Simulation summary

1. Na₂LiInBr₄Cl₂ (#1): PET-MAD-S 1.6 (machine-learned potential) polycrystalline shear wave velocity 1.548 km s⁻¹, elastic Debye temperature θ_D 169.1 K
2. Sn₂Si₂CGe₃ (#25): LDA polycrystalline shear wave velocity 3.065 km s⁻¹, elastic Debye temperature θ_D 370.9 K
3. InSiCN (#156): PBEsol polycrystalline shear wave velocity 4.200 km s⁻¹, elastic Debye temperature θ_D 598.4 K
4. Cu₂CdSiSTe₃ (#8): PBEsol polycrystalline shear wave velocity 2.065 km s⁻¹, elastic Debye temperature θ_D 236.1 K
5. ordered Mg₀.₅Cd₀.₅Se (#115): PET-OMAD-S (machine-learned potential) polycrystalline shear wave velocity 1.710 km s⁻¹, elastic Debye temperature θ_D 191.2 K
6. ordered CdS₀.₂Te₀.₆Se₀.₂ (#1): PET-OMAD-S (machine-learned potential) polycrystalline shear wave velocity 1.573 km s⁻¹, elastic Debye temperature θ_D 168.1 K
7. Ca2GeO4 (Pbam): PBEsol polycrystalline shear wave velocity 4.165 km s⁻¹, elastic Debye temperature θ_D 607.4 K
8. Mg₄Zn₂S₄TeSe (#8): PET-OMAD-S+D3(BJ) (machine-learned potential) polycrystalline shear wave velocity 2.286 km s⁻¹, elastic Debye temperature θ_D 270.8 K
9. AlIn₃SnO₈ (#8): PBEsol polycrystalline shear wave velocity 2.818 km s⁻¹, elastic Debye temperature θ_D 394.4 K
10. NaAg₃TiSe₄ (#215): PBEsol (remark: doubtful: two programs disagree under PBEsol) polycrystalline shear wave velocity 1.226 km s⁻¹
11. ordered Mg₀.₅Zn₀.₅KHF₂ (#139): PBEsol polycrystalline shear wave velocity 3.001 km s⁻¹, elastic Debye temperature θ_D 419.8 K
12. NbVO₅ (#40): HSE03 polycrystalline shear wave velocity 1.982 km s⁻¹, elastic Debye temperature θ_D 246.3 K
13. Y₂ZnCo₃ (#166): r2SCAN (remark: doubtful: it relaxed to a cell whose proportions differ from the given one's by over 8%) polycrystalline shear wave velocity 2.396 km s⁻¹, elastic Debye temperature θ_D 313.4 K
14. SnHfSi₂O₈ (#65): r2SCAN polycrystalline shear wave velocity 4.625 km s⁻¹, elastic Debye temperature θ_D 711.8 K
15. SiSeS (I212121): PBEsol polycrystalline shear wave velocity 2.305 km s⁻¹, elastic Debye temperature θ_D 264.7 K
16. Ba₂SrCa₃As₆ (#155): optB88-vdW polycrystalline shear wave velocity 2.435 km s⁻¹, elastic Debye temperature θ_D 256.1 K
17. Ba₄BiAs₃O₁₀ (#1): r2SCAN polycrystalline shear wave velocity 1.811 km s⁻¹, elastic Debye temperature θ_D 231.2 K
18. ordered LiAl₀.₅In₀.₅Se₀.₅S₁.₅ (#1): PBEsol polycrystalline shear wave velocity 2.369 km s⁻¹, elastic Debye temperature θ_D 282.8 K
19. In₂AlP₂As (#119): PBEsol polycrystalline shear wave velocity 2.744 km s⁻¹, elastic Debye temperature θ_D 314.1 K
20. Rb₂Zn₂OSe₂ (#12): HISS polycrystalline shear wave velocity 2.028 km s⁻¹, elastic Debye temperature θ_D 232.2 K
21. Sn2GeSi (Pmm2): PBEsol polycrystalline shear wave velocity 2.486 km s⁻¹, elastic Debye temperature θ_D 272.2 K
22. NaLiZrF₆ (#149): vdW-DF3-opt2 polycrystalline shear wave velocity 2.892 km s⁻¹, elastic Debye temperature θ_D 412.1 K
23. ZnCd₂Ge₃As₆ (#5): PET-MAD-S 1.6 (machine-learned potential) polycrystalline shear wave velocity 2.346 km s⁻¹, elastic Debye temperature θ_D 268.4 K
24. Ba2AuAs (R-3m): PBEsol polycrystalline shear wave velocity 1.472 km s⁻¹, elastic Debye temperature θ_D 148.0 K
25. GaAlBP₃ (#44): PBEsol polycrystalline shear wave velocity 4.422 km s⁻¹, elastic Debye temperature θ_D 566.9 K, directionally averaged hole effective mass (harmonic mean) 0.280 m_e
26. Ba3Pb2SnS6 (C2): PBEsol polycrystalline shear wave velocity 2.026 km s⁻¹, elastic Debye temperature θ_D 219.7 K
27. Ti₄WCu₃ (#123): r2SCAN polycrystalline shear wave velocity 2.621 km s⁻¹, elastic Debye temperature θ_D 356.5 K
28. ordered Cu₂ZnSi₀.₅Ge₀.₅Se₂.₅S₁.₅ (#1): PET-OMat-S (machine-learned potential) polycrystalline shear wave velocity 2.459 km s⁻¹, elastic Debye temperature θ_D 297.6 K
29. MgCdZn2Te3S (Cm): SevenNet-0+D3(BJ) (machine-learned potential) polycrystalline shear wave velocity 1.562 km s⁻¹, elastic Debye temperature θ_D 172.4 K
30. TiTaGaAl (#47): HSE06 polycrystalline shear wave velocity 3.104 km s⁻¹, elastic Debye temperature θ_D 408.1 K
31. ordered Cs₀.₇₅Rb₀.₂₅Sr₀.₅Ca₀.₅As (#42): SevenNet-l3i5 (machine-learned potential) polycrystalline shear wave velocity 1.210 km s⁻¹, elastic Debye temperature θ_D 118.2 K
32. ordered In₂Sb₀.₅P₀.₅Bi (#82): PET-MAD-S 1.6+D3(BJ) (machine-learned potential) polycrystalline shear wave velocity 1.815 km s⁻¹, elastic Debye temperature θ_D 187.5 K